Simulation summary

[HSE] monoclinic Nb2OF8 [#13], fluorine-site vacancy, site 4g at 0.46 0.1 0.08: transition level above valence band (+1/0) = 4.71 eV, transition level below conduction band (+1/0) = 1.67 eV
[r2SCAN with HSE06 band edges] trigonal ordered ZnSe0.5S0.5 [#156], lithium atom occupying a zinc lattice site, site 1a at 0 0 0: transition level above valence band (0/-1) = 0.13 eV, transition level below conduction band (0/-1) = 2.53 eV
[DD-RSH-CAM] Sr2MgTeO6 [C2/m], Mg on Sr's site: transition level above valence band (+2/+1) = 1.34 eV, transition level below conduction band (+2/+1) = 5.04 eV, transition level above valence band (+1/0) = 1.64 eV, transition level below conduction band (+1/0) = 4.75 eV, transition level above valence band (0/-2) = 5.84 eV, transition level below conduction band (0/-2) = 0.54 eV
[r2SCAN with HSE06 band edges] orthorhombic KCa4(BO3)3 [#40], fluorine atom occupying an oxygen lattice site, site 4b at 0.25 0.03 0.59: transition level above valence band (+1/-1) = 5.06 eV, transition level below conduction band (+1/-1) = 1.42 eV
[r2SCAN+rVV10 with HSE06 band edges] stibnite-type bismuth sulfide, bismuth-site vacancy, site 4c at 0.01 0.25 0.17: transition level above valence band (+3/+1) = 0.66 eV, transition level below conduction band (+3/+1) = 1.33 eV, transition level above valence band (+1/-3) = 1.10 eV, transition level below conduction band (+1/-3) = 0.89 eV
[HSE] monoclinic Bi3InSn2Se8 [#12], indium-site vacancy (remark: further charges may be stable): transition level above valence band (+3/-3) = 0.28 eV, transition level below conduction band (+3/-3) = 0.37 eV
[r2SCAN with HSE06 band edges] Ga3AlO6 [P-1], Al vacancy: transition level above valence band (-2/-3) = 2.66 eV, transition level below conduction band (-2/-3) = 1.97 eV
[HSE] monoclinic KCu4AsS4 [#4], sulfur-site vacancy, site 2a at 0.34 0.44 0.95 (remark: further charges may be stable): transition level above valence band (+1/0) = 0.65 eV, transition level below conduction band (+1/0) = 1.60 eV